CoPS3 in bilayer form | r2SCAN+rVV10 | out-of-plane interlayer force constant per unit area 59.0 GPa/nm | shear stiffness K_s 13.5 GPa/nm | van der Waals gap (nucleus to nucleus) 3.271 Å